{"formula": "CoGeRuSi", "case": "(100) surface slab, thickness t ≈ 14 Å (ordered-cell indices), Pb substitution at the outermost Ge sites", "xc": "r2SCAN meta-GGA", "remark": "doubtful", "vacuum work function [eV]": 3.90}
{"formula": "CGe2Si", "sg": "Pmn21", "case": "(100) surface plane, 7.7 Å thick", "xc": "DFT (PBEsol)", "vacuum work function [eV]": 4.70}
{"formula": "Mo-Co compound MoCo", "case": "(101) surface slab, approximately 8 Å thick, {111} in cubic notation, with iridium replacing the outermost cobalt", "xc": "DFT (PBEsol)", "vacuum work function [eV]": 5.32}
{"formula": "Pt", "sg": "Fm-3m", "case": "(110) surface, 12.6 Å film", "xc": "revPBE+SOC", "vacuum work function [eV]": 5.04, "lab value": "work function = 5.84 eV (single crystal, (110) face, field emission)"}
{"formula": "FeSb2", "sg": "Pnnm", "case": "(010) surface, 6.5 Å film", "xc": "DFT (PBE)", "vacuum work function [eV]": 4.61}
{"formula": "TaVN (tantalum vanadium nitride)", "sg": "P4/nmm", "case": "(100) surface plane, 6.1 Å thick", "xc": "DFT (PBEsol)", "vacuum work function [eV]": 3.94}
{"formula": "TiNbSi4", "sg": "P21/m", "case": "(010) surface, 7.1 Å film", "xc": "r²SCAN+rVV10", "vacuum work function [eV]": 4.48}
{"formula": "MnP-type GeNi", "case": "(010) surface plane, 6.9 Å thick", "xc": "DFT (PBEsol)", "vacuum work function [eV]": 4.69}
{"formula": "MoN", "case": "(11-20) film, about 7 Å thick, with V for the outermost Mo", "xc": "DFT (PBE)", "vacuum work function [eV]": 3.92}
{"formula": "Ag2CuSn", "sg": "Pmn21", "case": "(100) surface, 9.2 Å film", "xc": "vdW-DF", "vacuum work function [eV]": 4.37}
{"formula": "CNNbTa", "sg": "P3m1", "case": "(11-20) surface plane, 6.0 Å thick", "xc": "DFT (PBEsol)", "vacuum work function [eV]": 4.16}
{"formula": "ZrC (zirconium carbide)", "case": "(001) surface slab, ~9 Å thick, outermost Zr replaced by Mo", "xc": "DFT (PBEsol)", "vacuum work function [eV]": 4.21}
{"formula": "fcc Pd", "case": "(111) surface plane, 20.5 Å thick", "xc": "r2SCAN meta-GGA", "vacuum work function [eV]": 5.25, "lab value": "work function = 5.16 eV (single crystal, (111) face)"}
{"formula": "rock-salt SnTe", "sg": "Fm-3m", "case": "(110) surface plane, 6.8 Å thick", "xc": "DFT-LDA", "vacuum work function [eV]": 4.60, "lab value": "SnTe (cubic, Fm-3m): work function = 5.4 eV (298 K)"}
{"formula": "Fe", "sg": "Fm-3m", "case": "(111) surface plane, 9.8 Å thick", "xc": "r2SCAN meta-GGA", "remark": "doubtful", "vacuum work function [eV]": 5.22, "lab value": "Fe (bcc, Im-3m): work function = 4.81 eV (single crystal, (111) face, photoemission)"}
{"formula": "Rh", "case": "(111) surface slab, ~11 Å thick, outermost Rh replaced by Ir", "xc": "DFT (PBEsol)", "vacuum work function [eV]": 5.64}
{"formula": "SrGaAl2Si", "sg": "P-3m1", "case": "(11-20) surface, 8.4 Å film", "xc": "r2SCAN meta-GGA", "vacuum work function [eV]": 3.77}
{"formula": "Fe2As (iron arsenide)", "sg": "P4/nmm", "case": "(001) surface plane, 17.3 Å thick", "xc": "DFT (PBEsol)", "vacuum work function [eV]": 3.94}
{"formula": "Ni-Au-Cu-Sn compound Ni6AuCu2Sn3", "sg": "P-3m1", "case": "(10-10) surface plane, 3.6 Å thick", "xc": "DFT (PBEsol)", "vacuum work function [eV]": 4.48}
{"formula": "Ru2Cu3Al5", "sg": "C2/m", "case": "(110) surface, 11.9 Å film", "xc": "BLYP", "vacuum work function [eV]": 3.93}
{"formula": "WO2 (tungsten oxide)", "case": "substitutional phosphorus on the oxygen site in a sheet, 12.5% P doping", "xc": "r2SCAN meta-GGA", "remark": "doubtful", "vacuum work function [eV]": 6.89}
{"formula": "PtPdSi2", "sg": "Pmn21", "case": "(100) surface, 7.1 Å film", "xc": "AM05", "vacuum work function [eV]": 4.77}
{"formula": "CHfN2Nb2", "sg": "Immm", "case": "(001) surface plane, 4.7 Å thick", "xc": "DFT (PBEsol)", "vacuum work function [eV]": 3.68}
{"formula": "Ti-Cr-Fe-Ni compound Ti4CrFe2Ni", "sg": "R3m", "case": "(11-20) surface plane, 4.2 Å thick", "xc": "DFT (PBE)", "remark": "doubtful", "vacuum work function [eV]": 4.17}